When PbPd(IO3)4 in P1 is calculated with r2SCAN, the mean atomic volume is 16.2 Å3/atom.